1. tetragonal Au2 Cd1 Si1 Te4 [I-42m, #121]: r2SCAN+rVV10 net magnetization 0.00 μB/atom
2. cubic Cu3 P6 Si3 Sn2 [I-43m, #217]: r2SCAN+rVV10 net magnetization 0.00 μB/atom
3. InPSe2S2 [P-1]: r2SCAN+rVV10 net magnetization 0.00 μB/atom
4. hexagonal As1 Br2 Y2 [P6_3/mmc, #194]: vdW-DF3-opt2 net magnetization 0.00 μB/atom
5. tetragonal Hg7 Se2 [P-4m2, #115]: r2SCAN+rVV10 net magnetization 0.00 μB/atom
6. Ba2Fe4OS5 [P21]: r2SCAN meta-GGA net magnetization 0.00 μB/atom
7. cubic P4 Pd1 Si3 [P-43m, #215]: r2SCAN meta-GGA net magnetization 0.00 μB/atom
8. tetragonal Al3 Ni2 Ru1 [P4/mmm, #123]: r2SCAN meta-GGA net magnetization 0.00 μB/atom
9. LiZr3N4 [Pm-3m]: r2SCAN meta-GGA net magnetization 0.00 μB/atom
10. Cu2CdSiTe2Se2 [Fmm2]: r2SCAN+rVV10 net magnetization 0.00 μB/atom
11. monoclinic S1 Te4 [C2, #5]: r2SCAN+rVV10 net magnetization 0.00 μB/atom
12. pyrochlore Sc2Si2O7 [Fd-3m]: r2SCAN+rVV10 net magnetization 0.00 μB/atom
13. Hg3CdAu8O16 [P-4]: r2SCAN+rVV10 net magnetization 0.00 μB/atom
14. cubic Au1 Mg1 Sb1 [F-43m, #216]: r2SCAN+rVV10 net magnetization 0.00 μB/atom
15. monoclinic O6 Si2 Sn1 [C2/c, #15]: r2SCAN meta-GGA net magnetization 0.00 μB/atom
16. monoclinic Rb2 Sn1 Te4 [C2/m, #12]: r2SCAN+rVV10 net magnetization 0.00 μB/atom
17. MgZr2B4C [R-3m]: r2SCAN meta-GGA net magnetization 0.00 μB/atom
18. monoclinic Ga1 N1 O2 Si1 [C2/m, #12]: r2SCAN meta-GGA net magnetization 0.00 μB/atom
19. ZnGa4As4S [Cm]: r2SCAN meta-GGA net magnetization 0.00 μB/atom
20. hexagonal Al3 B7 Be1 Mg1 [P-6m2, #187]: r2SCAN meta-GGA net magnetization 0.00 μB/atom
21. beta-K2SO4-type barium orthosilicate: r2SCAN meta-GGA net magnetization 0.00 μB/atom
22. orthorhombic Ge1 Mg2 S4 [Pnma, #62]: r2SCAN+rVV10 net magnetization 0.00 μB/atom
23. triclinic C1 Cs1 N3 [P-1, #2]: HSE06 hybrid DFT net magnetization 0.00 μB/atom
24. ErBO3 [C2/c]: r2SCAN meta-GGA (remark: 4f moments left out) net magnetization 0.00 μB/atom